At the r²SCAN+rVV10 level, C12H16N6Zn [Fddd] shows an electron mass (along a) of 3.9 m_e, an electron mass (along c) of 5.5 m_e and an electron mass (along b) of 8.9 m_e. At the DFT (r2SCAN) level, niobium dioxyfluoride [Amm2] shows an electron mass (along b) of 0.29 m_e, an electron mass (along a) of 0.40 m_e and an electron mass (along c) of 46 m_e. According to r²SCAN+rVV10, CeEuAgTe3 [Cmcm] has an electron mass (along a) of 0.80 m_e, an electron mass (along b) of 1.2 m_e and an electron mass (along c) of 1.8 m_e. At the r²SCAN+rVV10 level, C16H12Cl2O4 [P-1] shows an electron mass (at 2° from the normal to the bc plane) of 4.1 m_e, an electron mass (at 16° from b) of 12 m_e and an electron mass (at 18° from the normal to the ab plane) of 23 m_e. At the DFT (r2SCAN) level, CuBaNa2F8 [P-1] shows an electron mass (along a) of 3.9 m_e. At the r²SCAN+rVV10 level, Ca6TeSe5 [C2/m] shows an electron mass (at 6° from [10−1]) of 0.39 m_e and an electron mass (across that direction) of 0.40 m_e. At the r²SCAN+rVV10 level, Ce2H2I3Cl [P3m1] shows an electron mass (in the ab plane) of 33 m_e. According to r²SCAN+rVV10, RuPr6Br10 [P-1] has an electron mass (at 5° from [11−1]) of 4.8 m_e, an electron mass (at 9° from [111]) of 9.4 m_e and an electron mass (at 20° from a) of 30 m_e. At the DFT (r2SCAN) level, Ca2InOsO6 [P21/c] shows an electron mass (at 8° from the normal to the ab plane) of 1.2 m_e, an electron mass (along b) of 1.8 m_e and an electron mass (at 8° from a) of 1.8 m_e. At the r²SCAN+U level, Ba2Ac2Mn4O11 [Cmmm] shows an electron mass (along c) of 0.24 m_e and an electron mass (along a) of 2.3 m_e. At the r²SCAN+rVV10 level, C5H11Cl3GaN [P-1] shows an electron mass (at 25° from a) of 0.94 m_e, an electron mass (at 12° from [1−1−1]) of 1.2 m_e and an electron mass (at 7° from [11−1]) of 1.7 m_e. According to DFT (r2SCAN), TaLi6CsO6 [R-3m] has an electron mass (in the ab plane) of 2.1 m_e and an electron mass (along c) of 2.3 m_e. According to r²SCAN+U, Cs2PbCo3F12 [P-1] has an electron mass (at 10° from [1−10]) of 5.4 m_e and an electron mass (at 10° from [110]) of 16 m_e. At the DFT (r2SCAN) level, κ-Ga2O3 [Pna21] shows an electron mass (along a) of 0.26 m_e, an electron mass (along b) of 0.26 m_e and an electron mass (along c) of 0.27 m_e. Experiment gives Ga2O3 (β, C2/m) an electron mass of 0.28 m_e. At the r²SCAN+rVV10 level, UAc2KS6 [R3] shows an electron mass (in the ab plane) of 14 m_e and an electron mass (along c) of 10 m_e. At the r²SCAN+rVV10 level, Ba4GeSiS8 [Pmc21] shows an electron mass (along a) of 0.36 m_e, an electron mass (along b) of 1.2 m_e and an electron mass (along c) of 4.7 m_e.